| Formula | Space group | System | Functional | Remark | Result |
|---|---|---|---|---|---|
| bare Cu(100) | - | ordered monolayer of the phosphonic acid C6H7O3P (R-PO(OH)2 → RPO3H* + ½ H2, R = phenyl) | optB88-vdW on rev-vdW-DF2 geometries | not checked against measurements; a small difference, which magnifies errors; at one density or more, a proton has passed between the heads, so the equation gives their average form | reaction energy per additional molecule as coverage goes from 4.51 to 5.26 nm⁻² (negative if favourable) -0.3 eV |
| gas-phase dissociative electron attachment e⁻ + SeH(iPr) → Se(iPr) + H⁻ | - | - | ωB97M-V//ωB97X-D3(BJ) | not checked against measurements | thermochemical threshold E_th(0 K) 2.42 eV |
| gaseous PdCp(NH2) | - | name: amido(cyclopentadienyl)palladium | r2SCAN-D4//ωB97X-D3(BJ) | - | ΔE(singlet → triplet) excluding zero-point energy 0.08 eV |
| Si | Fd-3m, #227 | lead at a substitutional silicon site at the extrinsic stacking fault on the (111) plane, defect charge 0, its bulk site taken as zero | r2SCAN (VASP) | not checked against measurements | E_site at d = 1.2 Å from the fault center (cubic layer) -0.007 eV; segregation energy in a hexagonally stacked layer 2.0 Å from the fault centre -0.074 eV; segregation energy in a hexagonally stacked layer 4.3 Å from the fault centre -0.076 eV; E_site at d = 5.1 Å from the fault center (cubic layer) -0.016 eV; E_site at d = 13.8 Å from the fault center (cubic layer) -0.001 eV |
| reaction hfac* → CHC(CF3)O* + CF3CO* on Ir(111) | - | hfac: hexafluoroacetylacetonate | optB88-vdW//rev-vdW-DF2 | the same calculation in rev-vdW-DF2 missed its lab check | reaction barrier measured from the adsorbed reactant 0.38 eV |
| La dopant on the Hf site at the 180° (010) domain wall in orthorhombic Pca2_1 Hf0.5Zr0.5O2 | - | with the tetragonal pattern kept and the polar layers in register, cations ordered in planes that alternate along c, at -2% biaxial strain across the polar axis, charge -1, defect at (0, 0, 0) of the non-polar parent's cell, one defect per 53 Å² of wall | LDA on r2SCAN+rVV10 geometries | not checked against measurements; the periodic cell distorts the wall's potential step; a lower state, in which the wall leaves or distant rows reverse, isn't counted; uncorrected for its images' field, which can attract the wall | E_b to the domain wall (positive if attractive) 0.456 eV |
| β-Ga2O3:F (C2/m) with [F] = 3.2×10²¹ cm⁻³ (5.56% of the O sites) | - | neutral dopant in a periodic supercell, site coordinated by 3 Ga (1 tetrahedral), undoped r2SCAN lattice parameters, C_s site symmetry, without SOC | TASK on r2SCAN geometries | the same calculation in HSE06 missed its lab check; another form is close in energy, and other methods may prefer it | computed host band gap change from the same number of free electrons alone (jellium countercharge, no dopant atoms) -0.112 eV; blue shift of the absorption edge of the undoped host at the same electron concentration in jellium 1.733 eV; optical effective mass of the undoped host with the same number of electrons added in a jellium background 0.593 m₀; unscreened ħω_p (undoped host, same electron count, jellium background) 2.72 eV |
| Mo2N | I41/amd | Mn migration by the vacancy mechanism, on Mo's site, paired with a vacancy of Mo | RPBE on r2SCAN geometries | not checked against measurements; the host's order may not be its lowest; the perfect host can distort, which makes this less sure; the ideal crystal is unstable in this method; may not be converged with the cell's size | E_b(solute–vacancy), with E_b > 0 for attraction -0.21 eV |
| V_O near the a-HfO2/a-InGaZn4O7 interface | - | 2.0 Å from interface 2 in a-InGaZn4O7, coordinated by 1 Ga, 1 In and 2 Zn | HISS | one site in one model; one charge is only metastable; the glass itself may hold the carrier; the defect moves or rebonds away from this site; includes a wider rearrangement of the stack; a lower structure may be missing; the same calculation in HSE06 missed its lab check | +2/0 trap level above the valence band edge of amorphous InGaZn4O7 3.50 eV |
| (Zn, Ti)-codoped w-AlN with Zn on 25% and Ti on 25% of cation sites | - | cell relaxed to zero stress, single Al24Zn12Ti12N48 SQS, all units switched together via the layered hexagonal phase | r2SCAN+rVV10 | - | V_TS per cation 21.14 Å3; c/a ratio at the transition state 1.292; computed band gap (at the transition state) 0.73 eV |
| amorphous In-Ga mixed oxide with a molar In-to-Ga ratio of 1:5 | - | O atom (neighbours Ga at 1.86 Å (which has 3 O), Ga at 1.90 Å (4 O), Ga at 1.92 Å (4 O); 2.14 Å from the defect) at an O vacancy (charge +1; the missing O was bonded to 1 In and 2 Ga; nearest metals Ga at 1.7 Å, In at 1.9 Å, Ga at 2.3 Å, Ga at 3.2 Å and Ga at 3.4 Å) | LAK on r2SCAN geometries | not checked against measurements; a learned potential made the glass; this form is never the stable one in HSE06 | ¹⁷O isotropic hyperfine coupling constant -72.0 MHz; ¹⁷O hyperfine coupling A_xx (smallest-magnitude principal value) -60.2 MHz; ¹⁷O hyperfine tensor eigenvalue of second-largest magnitude -60.4 MHz; principal ¹⁷O hyperfine coupling constant of largest magnitude -95.4 MHz |
| Al2O3 | R-3c | corundum-type structure, in uniaxial strain normal to (10-10), lateral lattice held | DFT (r2SCAN) | - | dilatation at 1.2% applied strain in tension 1.2 %; dilatation at 3% applied strain in tension 3.0 %; dilatation at 6% applied strain in tension 6.0 %; dilatation at 9% applied strain in tension 9.0 %; dilatation at 12% applied strain in tension 12.0 %; dilatation at 13.4% applied strain in tension 13.4 % |
| benzotriazole adsorbed on β-Si3N4(0001) with 6.0 F and 6.0 NH per nm² | - | molecular adsorption, coverage 0.67 nm⁻² | r2SCAN+rVV10 | - | total Bader charge summed over the adsorbate atoms, net of nuclear charge 0.05 e; E_vac(after adsorption) − E_vac(before adsorption) -0.66 eV |
| gas-phase dissociation HfEtCl⁻ → HfEt + Cl⁻ | - | - | ωB97M-V//ωB97X-D3(BJ) | not checked against measurements | energy of dissociation at 0 K 2.41 eV |
| hydroxylated monoclinic HfO2(-111), with 2.3 terminal OH and 2.3 bridging OH per nm² | - | C atom (bonded to 3 H and Si; one of 6 alike) of intact adsorbed SiMe3(NHSiMe3), coverage 0.76 per nm² | r2SCAN ΔSCF on r2SCAN+rVV10 geometries | not checked against measurements | core-level C 1s binding-energy shift (relative to C bonded to 3 H and Si in gaseous SiMe3(NHSiMe3)) -0.21 eV; initial-state part of the C 1s shift (relative to C bonded to 3 H and Si in gaseous SiMe3(NHSiMe3)) 0.71 eV; final-state (screening) part of the C 1s shift (relative to C bonded to 3 H and Si in gaseous SiMe3(NHSiMe3)) -0.92 eV |
| SiF2 adsorbed on Si-terminated NiSi2(111) | - | - | optB88-vdW//rev-vdW-DF2 | the same calculation in rev-vdW-DF2 missed its lab check on binding energies | free energy of adsorption with harmonic vibrational contributions at 200 °C and 10 Pa -0.16 eV; free energy of adsorption with harmonic vibrational contributions at 300 °C and 10 Pa 0.09 eV; free energy of adsorption with harmonic vibrational contributions at 400 °C and 10 Pa 0.34 eV |
| lanthanum-doped wurtzite AlN (16.7% of cation sites) | - | (0001) film, 0% epitaxial strain, one Al40La8N48 SQS supercell | r2SCAN+rVV10 | not checked against measurements | a 3.245 Å; cell parameter c 5.192 Å |
| adatom of Au on free-standing puckered monolayer SnS | - | - | r2SCAN+rVV10+SOC | such values missed their lab check | E(+/0) - E_VBM 0.73 eV; E_CBM - E(+/0) 1.05 eV; Fermi-level position of the +1/0 charge-state transition, with the vacuum level as zero -4.23 eV; E(0/-) - E_VBM 1.17 eV; E_CBM - E(0/-) 0.62 eV; Fermi-level position of the 0/-1 charge-state transition, with the vacuum level as zero -3.79 eV |
| Y + Xe system (two neutral atoms in free space) | - | b = 0 trajectory on the lowest electronic state found, as a function of relative translational energy | scalar-relativistic Hartree-Fock | not checked against measurements | internuclear separation at closest approach for E = 1 eV 2.888 Å; internuclear separation at closest approach for E = 3 eV 2.451 Å; internuclear separation at closest approach for E = 10 eV 2.039 Å; internuclear separation at closest approach for E = 30 eV 1.682 Å; internuclear separation at closest approach for E = 100 eV 1.300 Å; internuclear separation at closest approach for E = 300 eV 0.982 Å |
| an extra Mg atom in amorphous SiO2 of ordinary density, built by bond switching | - | Fermi level at mid-gap | DFT (r2SCAN) | not checked against measurements; the glass is a bond-switching model | energetically favoured charge state 2 e |
| freestanding rutile-type SnO2 (P42/mnm) nanosheet with (100) faces and a thickness of 6 cation layers | - | 2 adsorbed HCl per face in a 2×1 cell (30 Å²) | r2SCAN+rVV10 | not checked against measurements | average Bader charge per cation in cation layer 1 from each surface, both sides averaged 2.54 e; average Bader charge per cation in cation layer 2 from each surface, both sides averaged 2.60 e; average Bader charge per cation in cation layer 3 from each surface, both sides averaged 2.60 e |
| the fourth intermediate in the aqueous cleavage of the Si-N bond of Si(NH2)3-NHCH3 (a cluster model of SiCN) by HF with H3O⁺ | - | 3 further explicit waters, etchant at 1 mol/L, its parts already together, associative path; at this point: adduct | ωB97M-V/SMD//B3LYP-D4 | - | bond order (Wiberg) of the Si–N linkage to the departing fragment 0.44; central Si atomic charge (IAO) 1.78 e; IAO charge on the leaving N -0.60 e |
| ZrO2 (polar orthorhombic Pca2₁) doped with Y on 6.25% of the cation sublattice and charge-balanced by vacancies on 1.56% of O sites | - | (111) film, 0% epitaxial strain, one Zr30Y2O63 SQS supercell | DFT (r2SCAN) | not checked against measurements | a 5.290 Å; unit-cell parameter b 5.089 Å; cell parameter c 5.132 Å |
| amorphous Ga-Zn mixed oxide with a molar Ga-to-Zn ratio of 2:1 | - | Ga atom (neighbours O at 1.82, 1.83 and 1.87 Å; H at 1.71 Å; nearest metal Ga at 2.82 Å; 1.68 Å from the defect) at an O vacancy holding one H (charge 0; as H on metal; the missing O was bonded to 3 Ga; nearest metals Ga at 1.7 Å, Ga at 1.9 Å, Ga at 2.2 Å, Zn at 3.1 Å and Ga at 3.1 Å) | DFT (r2SCAN) | not checked against measurements; a learned potential made the glass; this method's Ga and In couplings were 30 to 70% too small in two measured radicals; the isotropic part lacks core polarization; this form is never the stable one in HSE06 | isotropic hyperfine parameter for ⁶⁹Ga 68.0 MHz; smallest-magnitude principal value of the ⁶⁹Ga hyperfine tensor 49.0 MHz; ⁶⁹Ga HFC tensor principal value of intermediate magnitude 53.0 MHz; largest-magnitude principal value of the ⁶⁹Ga hyperfine tensor 101 MHz |
| zinc-blende GeSi | F-43m | Ru on Si's site | hybrid DFT (HSE06) | less sure for a partly filled d or f shell; a charge may not be stable | E(0/-) - E_VBM 1.00 eV; E_CBM - E(0/-) 0.10 eV |
| erbium-doped wurtzite GaN (4.17% of cation sites) | - | σ = 0, monodomain, single SQS configuration, Ga46Er2N48 | DFT (r2SCAN) | not checked against measurements | piezoelectric modulus e33 0.82 C/m²; piezoelectric modulus e31 -0.43 C/m²; piezoelectric modulus e15 -0.29 C/m²; piezoelectric modulus e31,f of a laterally clamped film -0.65 C/m² |
| single Nb atom on free-standing ML 1H-MoSe2 with a pair of nearest-neighbour vacant Se columns | - | - | HSE06+rVV10 on r2SCAN+rVV10 geometries | not checked against measurements; leaving the opening costs more | trans-sheet penetration energy barrier measured from the deepest adsorption or binding site 0.87 eV |
| diamond-cubic Ge | - | interstitial Si (Si_i), N_defect = 1e20 cm^-3, charge state +2, free-carrier scattering omitted | PBEsol (partly with r2SCAN force constants) + T-matrix and Boltzmann transport | the same calculation in r2SCAN missed its lab check on dopants that give free carriers; from a small supercell, whose images affect the defect strongly; the host's gap nearly or wholly closes in this functional | κ_L (300 K, boundary MFP 20 nm) 5.64 W/m·K; κ_L (300 K, boundary MFP 100 nm) 10.6 W/m·K; κ_L (300 K, boundary MFP 1000 nm) 19.4 W/m·K |
| (Ca, Ta)-codoped w-AlN with Ca on 8.33% and Ta on 4.17% of cation sites | - | σ = 0, monodomain, single SQS configuration, Al42Ca4Ta2N48 | r2SCAN+rVV10 | not checked against measurements | piezoelectric modulus e33 1.69 C/m²; piezoelectric modulus e31 -0.59 C/m²; piezoelectric modulus e15 -0.33 C/m²; piezoelectric modulus e31,f of a laterally clamped film -1.24 C/m² |
| platinum incorporated at one Al lattice site 5.3 Å beneath the Al3Ta(110) surface (Al-terminated) | - | - | rev-vdW-DF2 | - | vertical offset of Pt above the highest atoms of the clean substrate -5.37 Å; Pt displacement from the ideal lattice site 0.03 Å; d_min(Pt–Al) 2.64 Å; d_min(Pt–Ta) 2.92 Å; Bader charge of the platinum atom -2.69 e; largest host-lattice atomic displacement u_max 0.12 Å |
| interstitial molecular N2 in amorphous indium zinc oxide (In:Zn = 2:1) | - | relative to N2 gas with E_F at the conduction band minimum, for a void-adjacent site whose q = 0 configuration is N2 bound end-on to In at 2.61 Å, distal N not metal-bound | hybrid DFT (HSE06) | a learned potential made the glass; not checked against measurements; without dispersion; one site in one model | E_f (q = 0) 1.66 eV |
| reduced-density amorphous InGaZnO4 (ρ = 5.53 g cm⁻³) | - | In atom (bonded to 6 O; 3.15 Å from the defect) at interstitial H (charge +1; as a hydroxyl; nearest metals Zn at 2.4 Å, Zn at 2.5 Å, Zn at 2.7 Å, In at 3.1 Å and Ga at 3.4 Å) | LAK on r2SCAN geometries | such values missed their lab check, which had only other elements; a learned potential made the glass; includes a lasting rearrangement of the glass | ¹¹⁵In quadrupolar coupling constant C_Q 150 MHz |